We ran r2SCAN on layered hexagonal (held flat) ZnO with Be on 8.33% of the cation sites (clamped to the wurtzite phase's (0001) plane at +1% biaxial strain, one quasi-random Zn44Be4O48 cell) (remark: not checked against measurements) and found that its a-axis lattice constant is 3.220 angstrom and its lattice constant c is 4.868 angstrom.
When Hf0.5Zr0.5O2:(Y,F) in the polar Pca2₁ phase, 12.5% cation-site Y and 6.25% anion-site F (fully relaxed, single Hf14Zr14Y4O60F4 SQS) is calculated with HSE06 (remark: not checked against measurements), the a-axis lattice constant is 5.294 angstrom, the unit-cell dimension along the b axis is 5.087 angstrom and the lattice constant c is 5.124 angstrom.
When rocksalt SrO with 2 Sr replaced by Ba in a supercell of 16 formula units (one quasi-random cell, stress-free, space group Fmmm, pseudocubic axes a ≤ b ≤ c) is calculated with PBEsol (remark: not checked against measurements), the a-axis lattice constant is 5.174 angstrom, the length of lattice vector b is 5.174 angstrom, the lattice parameter c is 5.175 angstrom, the volume per f.u. is 34.64 Å³ and the maximum deviation of the cell angles from 90° is 0.1 degrees.
When vacancy-compensated Sc-doped Pca2₁ ZrO2, Sc on 12.5% of cation sites and vacancies on 3.12% of O sites ((001) thin film under 0% biaxial strain, one quasirandom Zr28Sc4O62 supercell) is calculated with PBEsol (remark: not checked against measurements), the a-axis lattice constant is 5.218 angstrom, the unit-cell dimension along the b axis is 5.053 angstrom and the lattice constant c is 5.090 angstrom.
We ran LDA on perovskite SrHfO3 with 1 Ce for Hf in 8 formula units (stress-free, space group P-1, pseudocubic axes a ≤ b ≤ c) (remark: not checked against measurements) and found that its a-axis lattice constant is 4.056 angstrom, its length of lattice vector b is 4.064 angstrom, its lattice parameter c is 4.066 angstrom, its volume per f.u. is 67.02 Å³, its avg. ∠M–X–M (X = anion linking MX₆ octahedra) is 153.9 degrees and its maximum deviation of the cell angles from 90° is 0.6 degrees.
When layered hexagonal (held flat) GaN with Ca on 8.33% of the cation sites and Hf on 8.33% of the cation sites (clamped to the wurtzite phase's (0001) plane at -2% biaxial strain, one quasi-random Ga40Ca4Hf4N48 cell) is calculated with r2SCAN (remark: not checked against measurements), the a-axis lattice constant is 3.204 angstrom and the lattice constant c is 5.396 angstrom.
As measured, Mo3Al (Pm-3n) has a = 4.95 Å (A15). When cubic Mo3Al (Pm-3n) (Cr3Si-type) is calculated with r2SCAN, the cell parameter a is 4.946 angstrom.
When layered hexagonal (held flat) GaN with Zn on 12.5% of the cation sites and Sn on 12.5% of the cation sites (stress-free, one quasi-random Ga36Zn6Sn6N48 cell) is calculated with PBEsol (remark: not checked against measurements), the a-axis lattice constant is 3.355 angstrom and the lattice constant c is 4.800 angstrom.
We ran r2SCAN+rVV10 on rock salt GaN with Be on 12.5% of the cation sites and Sn on 12.5% of the cation sites (stress-free, one quasi-random Ga36Be6Sn6N48 cell) (remark: not checked against measurements) and found that its a-axis lattice constant is 4.270 angstrom.
When GaN, layered hexagonal, buckling suppressed by constraint, cation-site dopants Ca (16.7%) and Sn (16.7%) (fully relaxed, single Ga32Ca8Sn8N48 SQS) is calculated with r2SCAN (remark: not checked against measurements), the a-axis lattice constant is 3.491 angstrom and the lattice constant c is 4.746 angstrom.
We ran PBEsol on rock-salt AlN co-doped with 8.33 at.% Li and 8.33 at.% Ta (cation basis) (fully relaxed, single Al40Li4Ta4N48 SQS) (remark: not checked against measurements) and found that its a-axis lattice constant is 4.097 angstrom.
When GaN, layered hexagonal, buckling suppressed by constraint, cation-site dopants Zn (8.33%) and Sn (8.33%) (fully relaxed, single Ga40Zn4Sn4N48 SQS) is calculated with PBEsol (remark: not checked against measurements), the a-axis lattice constant is 3.338 angstrom and the lattice constant c is 4.773 angstrom.
When polar orthorhombic (Pca21) Hf0.5Zr0.5O2 with Ti on 12.5% of the cation sites ((111) film at +2% biaxial strain, one quasi-random Hf14Zr14Ti4O64 cell) is calculated with r2SCAN+rVV10 (remark: not checked against measurements), the a-axis lattice constant is 5.312 angstrom, the unit-cell dimension along the b axis is 5.027 angstrom and the lattice constant c is 5.068 angstrom.
When planar-constrained hexagonal h-GaN with 16.7% of the cations replaced by In (wz (0001) in-plane lattice, ε∥ = +3%, 1 SQS, Ga40In8N48) is calculated with r2SCAN+rVV10 (remark: not checked against measurements), the a-axis lattice constant is 3.333 angstrom and the lattice constant c is 4.859 angstrom.
When polar orthorhombic (Pca21) Hf0.25Zr0.75O2 with Ti on 6.25% of the cation sites (fully relaxed, single Zr23Hf7Ti2O64 SQS) is calculated with r2SCAN+rVV10 (remark: not checked against measurements), the a-axis lattice constant is 5.254 angstrom, the unit-cell dimension along the b axis is 5.031 angstrom and the lattice constant c is 5.059 angstrom.
When layered hexagonal (held flat) AlN with Ca on 16.7% of the cation sites and Sn on 16.7% of the cation sites (stress-free, one quasi-random Al32Ca8Sn8N48 cell) is calculated with r2SCAN+rVV10 (remark: not checked against measurements), the a-axis lattice constant is 3.466 angstrom and the lattice constant c is 4.422 angstrom.